Simulation summary

Formula	Space group	Theory	Calculated electronic band gap [eV]
monoclinic Zr5Ti7O24	Pc, No. 7	G0W0 with spin-orbit coupling	5.0
rhombohedral CuGeAsS	R3m, No. 160	r2SCAN+rVV10	0.0